| compound | space group | theory | calculated onset above band gap [eV] | onset of direct absorption at 10 per μm [eV] | direct absorption at 589 nm [per μm] | efficiency of an ideal solar cell 0.5 μm thick by direct absorption [%] |
|---|---|---|---|---|---|---|
| monoclinic Mn2NbTe3 | P21/m | r²SCAN+rVV10 shifted to the HSE06 gap | 0.56 | 1.55 | 23 | 18.2 |
| SrLaMo2O8 | I-4 | r²SCAN+U shifted to the HSE06 gap | 0.05 | 4.56 | 0.22 | 16.2 |